CrCo2Zn [P4/mmm] was studied in r²SCAN with spin–orbit coupling, where its orbital moments (spins along c, Cr) equals -0.003 μB and its orbital moments (spins along [1 −1 0], Cr) equals -0.004 μB.
MnFe [Pmmn] was studied in r²SCAN with spin–orbit coupling, where its orbital moments (spins along c, Mn) equals 0.005 μB, its orbital moments (spins along c, Fe) equals 0.051 μB, its orbital moments (spins along a, Mn) equals 0.006 μB and its orbital moments (spins along a, Fe) equals 0.046 μB.
Within r²SCAN with spin–orbit coupling, hexagonal Pt<sub>2</sub>Ni<sub>3</sub>La [P6/mmm, no. 191] is found to have an orbital moments (spins along c, La) of -0.007 μB, an orbital moments (spins along a, La) of -0.004 μB and an orbital moments (spins along a, Ni) of 0.025 μB.
Within r²SCAN with spin–orbit coupling, orthorhombic GaFeGe [Fddd, no. 70] is found to have an orbital moments (spins along c, Fe) of 0.049 μB, an orbital moments (spins along c, Ge) of -0.003 μB, an orbital moments (spins along b, Fe) of 0.044 μB and an orbital moments (spins along b, Ge) of 0.000 μB.
Within r²SCAN with spin–orbit coupling, BaCaMnTe3 [Cmcm] is found to have an orbital moments (spins along [1 −0.01 0], Mn) of 0.037 μB and an orbital moments (spins along [0.09 1 0], Mn) of 0.034 μB.
HfTi4In5 [P4/mmm] was studied in r²SCAN with spin–orbit coupling, where its orbital moments (spins along b, Hf) equals -0.021 μB.
Within r²SCAN with spin–orbit coupling, CoRu3Al4 [I4/mmm] is found to have an orbital moments (spins along a, Co) of 0.034 μB and an orbital moments (spins along [0 1 0.05], Co) of 0.034 μB.
Within r²SCAN with spin–orbit coupling, tetragonal Fe<sub>4</sub>ZrYSi<sub>4</sub> [P4/mmm, no. 123] is found to have an orbital moments (spins along c, Y) of 0.006 μB, an orbital moments (spins along c, Zr) of 0.008 μB, an orbital moments (spins along c, Fe) of 0.064 μB, an orbital moments (spins along a, Y) of 0.012 μB, an orbital moments (spins along a, Zr) of 0.014 μB and an orbital moments (spins along a, Fe) of 0.063 μB.
Within r²SCAN with spin–orbit coupling, Co3FeS8 [R-3] is found to have an orbital moments (spins along c, Co) of 0.028 μB, an orbital moments (spins along a, Co) of 0.033 μB and an orbital moments (spins along a, Fe) of 0.006 μB.
Within r²SCAN with spin–orbit coupling, tetragonal Ni<sub>14</sub>FeMn [P4/mmm, no. 123] is found to have an orbital moments (spins along c, Mn) of 0.014 μB, an orbital moments (spins along c, Fe) of 0.050 μB, an orbital moments (spins along a, Mn) of 0.016 μB and an orbital moments (spins along a, Fe) of 0.052 μB.
tetragonal Pd<sub>2</sub>Rh<sub>5</sub>Fe [I4/mmm, no. 139] was studied in r²SCAN with spin–orbit coupling, where its orbital moments (spins along c, Fe) equals 0.054 μB, its orbital moments (spins along c, Pd) equals 0.020 μB, its orbital moments (spins along [110], Fe) equals 0.058 μB and its orbital moments (spins along [110], Pd) equals 0.017 μB.
tetragonal Al<sub>4</sub>FeCr [P4/mmm, no. 123] was studied in r²SCAN with spin–orbit coupling, where its orbital moments (spins along c, Cr) equals 0.003 μB, its orbital moments (spins along c, Fe) equals 0.026 μB, its orbital moments (spins along a, Cr) equals 0.005 μB and its orbital moments (spins along a, Fe) equals 0.025 μB.
Within r²SCAN with spin–orbit coupling, tetragonal Ni<sub>12</sub>CoSb<sub>3</sub> [P4/mmm, no. 123] is found to have an orbital moments (spins along c, Co) of 0.089 μB and an orbital moments (spins along a, Co) of 0.080 μB.
rhombohedral Al<sub>2</sub>CuFe<sub>2</sub> [R-3m, no. 166] was studied in r²SCAN with spin–orbit coupling, where its orbital moments (spins along c, Fe) equals 0.047 μB, its orbital moments (spins along c, Al) equals -0.003 μB, its orbital moments (spins along a, Fe) equals 0.047 μB and its orbital moments (spins along a, Al) equals -0.001 μB.
Within r²SCAN with spin–orbit coupling, MnPt2Ga2 [Pmmn] is found to have an orbital moments (spins along a, Mn) of 0.020 μB and an orbital moments (spins along b, Mn) of 0.021 μB.
Within r²SCAN with spin–orbit coupling, rhombohedral FeCrY<sub>2</sub> [R3m, no. 160] is found to have an orbital moments (spins along c, Cr) of -0.017 μB, an orbital moments (spins along a, Cr) of -0.018 μB and an orbital moments (spins along a, Fe) of 0.049 μB.
tetragonal Ru<sub>2</sub>FeV<sub>3</sub> [P4/mmm, no. 123] was studied in r²SCAN with spin–orbit coupling, where its orbital moments (spins along c, Fe) equals 0.036 μB, its orbital moments (spins along c, Ru) equals 0.010 μB and its orbital moments (spins along a, Fe) equals 0.036 μB.
Within r²SCAN with spin–orbit coupling, VTe2 [R3m] is found to have an orbital moments (spins along a, V) of 0.021 μB.
orthorhombic Pt<sub>2</sub>Rh<sub>3</sub>Fe<sub>3</sub> [Pmmm, no. 47] was studied in r²SCAN with spin–orbit coupling, where its orbital moments (spins along a, Pt) equals 0.000 μB and its orbital moments (spins along b, Pt) equals -0.002 μB.
Within r²SCAN with spin–orbit coupling, V2MnIr2CuAl2 [P-4m2] is found to have an orbital moments (spins along c, Mn) of 0.030 μB and an orbital moments (spins along a, Mn) of 0.022 μB.
Within r²SCAN with spin–orbit coupling, L10 NiFe is found to have an orbital moments (spins along c, Fe) of 0.053 μB and an orbital moments (spins along a, Fe) of 0.049 μB.
Within r²SCAN with spin–orbit coupling, hexagonal MnLa<sub>4</sub>OS<sub>6</sub> [P6<sub>3</sub>mc, no. 186] is found to have an orbital moments (spins along c, Mn) of 0.007 μB and an orbital moments (spins along a, Mn) of 0.006 μB.
Within r²SCAN with spin–orbit coupling, tetragonal Co<sub>2</sub>CrTi<sub>3</sub> [P4/mmm, no. 123] is found to have an orbital moments (spins along c, Cr) of -0.011 μB and an orbital moments (spins along a, Cr) of -0.008 μB.
La2Fe3Ni [R-3m] was studied in r²SCAN with spin–orbit coupling, where its orbital moments (spins along c, La) equals -0.006 μB, its orbital moments (spins along c, Fe) equals 0.051 μB, its orbital moments (spins along a, La) equals 0.004 μB and its orbital moments (spins along a, Fe) equals 0.042 μB.
orthorhombic Co<sub>6</sub>Fe<sub>5</sub>Si [Immm, no. 71] was studied in r²SCAN with spin–orbit coupling, where its orbital moments (spins along c, Si) equals -0.003 μB and its orbital moments (spins along b, Si) equals -0.003 μB.
Within r²SCAN with spin–orbit coupling, trigonal PtMnGeO<sub>6</sub> [P-31c, no. 163] is found to have an orbital moments (spins along c, Mn) of -0.006 μB and an orbital moments (spins along [1 −1 0], Mn) of 0.010 μB.
tetragonal CoMgGe [P4/nmm, no. 129] was studied in r²SCAN with spin–orbit coupling, where its orbital moments (spins along c, Co) equals 0.031 μB and its orbital moments (spins along a, Co) equals 0.028 μB.
Within r²SCAN with spin–orbit coupling, Ruddlesden–Popper Fe<sub>2</sub>La<sub>2</sub>SrO<sub>7</sub> [I4/mmm, no. 139] is found to have an orbital moments (spins along c, Fe) of 0.017 μB and an orbital moments (spins along [1 −1 0], Fe) of 0.018 μB.
Within r²SCAN with spin–orbit coupling, BaO6PdRh [P312, #149] is found to have an orbital moments (spins along c, Rh) of 0.019 μB, an orbital moments (spins along [1 −1 0], Rh) of 0.022 μB and an orbital moments (spins along [1 −1 0], O) of 0.008 μB.
Within r²SCAN with spin–orbit coupling, BaMnRuO6 [P312] is found to have an orbital moments (spins along [−0.16 0 1], Mn) of -0.021 μB, an orbital moments (spins along [−0.16 0 1], Ru) of -0.043 μB and an orbital moments (spins along [120], Mn) of -0.018 μB.
rhombohedral FeMnY<sub>2</sub> [R3m, no. 160] was studied in r²SCAN with spin–orbit coupling, where its orbital moments (spins along c, Mn) equals 0.002 μB, its orbital moments (spins along c, Fe) equals 0.027 μB and its orbital moments (spins along a, Mn) equals 0.011 μB.
Fe2Ga [Pnma] was studied in r²SCAN with spin–orbit coupling, where its orbital moments (spins along a, Ga) equals -0.002 μB and its orbital moments (spins along c, Ga) equals -0.001 μB.